DFT results

An O atom (bonded to 2 In, 1 Ga and 1 Zn; 3.23 Å from the defect) at an O vacancy (charge +2; the missing O was bonded to 3 In; nearest metals In at 2.3 Å, In at 2.6 Å, In at 2.7 Å, Ga at 2.8 Å and Ga at 3.1 Å) in a-InGaZnO4 (cooling rate 3 K/ps) was studied in r²SCAN (remark: not checked against measurements; a learned potential made the glass; without the cell's charged background, about 0.2 eV higher per unit of positive charge; with the core hole its sign may differ), where its initial-state O 1s binding-energy shift (relative to its element's mean in the defect-free film) equals 0.59 eV and its initial-state O 1s binding-energy shift (relative to the same atom without the defect) equals 0.11 eV.
An O atom (bonded to 2 In and 1 Ga; 1.89 Å from the defect) at an O vacancy (charge +2; the missing O was bonded to 1 In, 1 Ga and 2 Zn; nearest metals Zn at 1.9 Å, Ga at 2.0 Å, In at 2.0 Å, Zn at 2.7 Å and Zn at 3.7 Å) in amorphous In-Ga-Zn-O (In:Ga:Zn = 2:1:1) was studied in r²SCAN (remark: not checked against measurements; a learned potential made the glass; includes a lasting rearrangement of the glass; without the cell's charged background, about 0.2 eV higher per unit of positive charge; with the core hole its sign may differ), where its initial-state O 1s binding-energy shift (relative to its element's mean in the defect-free film) equals 0.20 eV and its initial-state O 1s binding-energy shift (relative to the same atom without the defect) equals 0.62 eV.
Within r²SCAN, an O atom (bonded to 4 Zn; 3.05 Å from the defect) at an O vacancy holding one H (charge +1; as H on metal; the missing O was bonded to 1 Ga and 2 Zn; nearest metals Zn at 1.9 Å, Ga at 1.9 Å, Zn at 2.3 Å, Zn at 3.5 Å and In at 3.6 Å) in amorphous In-Ga-Zn-O (In:Ga:Zn = 1:1:4) (remark: not checked against measurements; a learned potential made the glass; without the cell's charged background, about 0.2 eV higher per unit of positive charge; with the core hole its sign may differ) is found to have an initial-state O 1s binding-energy shift (relative to its element's mean in the defect-free film) of 0.25 eV and an initial-state O 1s binding-energy shift (relative to the same atom without the defect) of 0.24 eV.
An O atom (bonded to 4 Ga; 3.84 Å from the defect) at interstitial H (charge +1; as a hydroxyl; nearest metals Ga at 2.2 Å, Ga at 2.3 Å, Ga at 2.6 Å, Ga at 2.9 Å and Ga at 2.9 Å) in amorphous Ga2O3 was studied in r²SCAN (remark: not checked against measurements; a learned potential made the glass; includes a lasting rearrangement of the glass; without the cell's charged background, about 0.2 eV higher per unit of positive charge; with the core hole its sign may differ), where its initial-state O 1s binding-energy shift (relative to its element's mean in the defect-free film) equals -0.67 eV and its initial-state O 1s binding-energy shift (relative to the same atom without the defect) equals -0.08 eV.